First-principles data

formula & space group & theory & dn_avg/dP [10⁻³ per GPa] & largest stress-optical coefficient [per TPa] & max. AOFM for longitudinal acoustic waves [10⁻¹⁵ s³/kg] & maximum Brillouin figure of merit n⁷p²/(ρv) [10⁻⁹ m² s/kg] \\
\hline
Fe₂O₃ & Imma & PBEsol+U & 3.62 & 10.44 & 2.93 & 442.2 \\